| Formula | Space group | Theory | Result |
|---|---|---|---|
| KInOS | Pmm2 | DFT-PBE | volume per atom 25 Å3/atom |
| WSeO6 | P4mm | DFT-PBEsol | bulk modulus B 103 GPa |